DFT results

We ran SevenNet-0 (machine-learned potential) on rhombohedral Cu₃TeS₃Cl [R3m] (under biaxial strain of +1.6% in the (0001) plane, other dimensions fixed) and found that its lowest optical phonon at the zone centre (negative if imaginary) is 41.67 cm⁻¹.